Simulation summary

1. non-crystalline InGaZnO<sub>4</sub>, Zn atom (bonded to 4 O at 1.96 to 2.07 Å), defect-free quenched configuration #6: LAK on r2SCAN geometries (remark: such values missed their lab check; a learned potential made the glass) nuclear quadrupole coupling constant C_Q of ⁶⁷Zn -15.3 MHz
2. amorphous In-Ga-Zn oxide (In:Ga:Zn = 2:2:1), Zn atom (bonded to 4 O; 3.45 Å from the defect) at interstitial H (charge -1; as a hydroxyl; nearest metals Ga at 2.4 Å, In at 2.6 Å, In at 2.7 Å, In at 3.2 Å and In at 3.2 Å): DFT-r2SCAN (remark: such values missed their lab check; a learned potential made the glass; metals trap two of the electrons, and in HSE06 such forms are almost never as stable as charge +1; includes a lasting rearrangement of the glass) nuclear quadrupole coupling constant C_Q of ⁶⁷Zn -14.8 MHz, electric field gradient asymmetry parameter 0.82
3. amorphous oxide with a metal composition of In:Ga:Zn = 2:1:3, Zn atom (bonded to 3 O; to 4 O without the defect; 2.66 Å from the defect) at an O vacancy (charge 0; the missing O was bonded to 2 In, 1 Ga and 1 Zn; nearest metals Ga at 1.7 Å, In at 2.1 Å, In at 2.4 Å, Zn at 2.7 Å and Zn at 2.9 Å): HSE06 on r2SCAN geometries (remark: such values missed their lab check; a learned potential made the glass; it may ionize in a larger cell) nuclear quadrupole coupling constant C_Q of ⁶⁷Zn 56.5 MHz
4. a-Ga-Zn-O (cation ratio Ga:Zn = 1:2), Zn atom (neighbours O at 1.91, 1.99, 1.99 and 2.03 Å; nearest metal Zn at 2.78 Å; 2.46 Å from the defect) at interstitial H (charge +1; as a hydroxyl; nearest metals Zn at 2.5 Å, Zn at 2.5 Å, Zn at 2.5 Å, Zn at 2.9 Å and Ga at 2.9 Å): LAK on r2SCAN geometries (remark: such values missed their lab check; a learned potential made the glass) nuclear quadrupole coupling constant C_Q of ⁶⁷Zn -20.0 MHz, electric field gradient asymmetry parameter 0.49
5. amorphous oxide with a metal composition of In:Ga:Zn = 1:1:4, Zn atom (bonded to 3 O and 1 H; to 4 O without the defect; 1.69 Å from the defect) at an O vacancy holding two H (charge +2; as one H on metal and a hydroxyl; the missing O was bonded to 1 In and 3 Zn; nearest metals Zn at 1.9 Å, Zn at 2.0 Å, Zn at 2.4 Å, In at 2.6 Å and Ga at 3.1 Å): LAK on r2SCAN geometries (remark: such values missed their lab check; a learned potential made the glass) nuclear quadrupole coupling constant C_Q of ⁶⁷Zn 21.1 MHz
6. amorphous oxide with a metal composition of In:Ga:Zn = 5:1:6, Zn atom (bonded to 5 O at 1.93 to 2.29 Å), defect-free quenched configuration #2: LAK on r2SCAN geometries (remark: such values missed their lab check; a learned potential made the glass) nuclear quadrupole coupling constant C_Q of ⁶⁷Zn 18.4 MHz
7. amorphous In-Zn oxide (In:Zn = 2:1), Zn atom (neighbours O at 2.01, 2.03, 2.12 and 2.25 Å; H at 1.71 Å; nearest metal Zn at 2.88 Å; 1.71 Å from the defect) at an O vacancy holding two H (charge 0; as two H on metals; the missing O was bonded to 2 In and 2 Zn; nearest metals In at 2.1 Å, Zn at 2.2 Å, Zn at 2.3 Å, In at 2.3 Å and Zn at 3.3 Å): DFT-r2SCAN (remark: such values missed their lab check; a learned potential made the glass) nuclear quadrupole coupling constant C_Q of ⁶⁷Zn -20.5 MHz, electric field gradient asymmetry parameter 0.26
8. amorphous In-Ga-Zn oxide (In:Ga:Zn = 2:1:2), Zn atom (bonded to 4 O; 3.86 Å from the defect) at an O vacancy holding one H (charge +1; as H on metal; the missing O was bonded to 3 In and 1 Ga; nearest metals Ga at 1.8 Å, In at 2.4 Å, In at 2.5 Å, In at 2.5 Å and Ga at 3.6 Å): LAK on r2SCAN geometries (remark: such values missed their lab check; a learned potential made the glass) nuclear quadrupole coupling constant C_Q of ⁶⁷Zn 18.8 MHz